DFT results

With LAK on r2SCAN geometries, we obtain for an In atom (bonded to 6 O; 3.51 Å from the defect) at an O vacancy holding one H (charge +1; as H on metal; the missing O was bonded to 4 In; nearest metals In at 2.3 Å, In at 2.4 Å, In at 2.5 Å, In at 2.6 Å and In at 3.5 Å) in am-In₂O₃ (remark: such values missed their lab check, which had only other elements; a learned potential made the glass) a C_Q (e²qQ/h) of ¹¹⁵In of -167 MHz.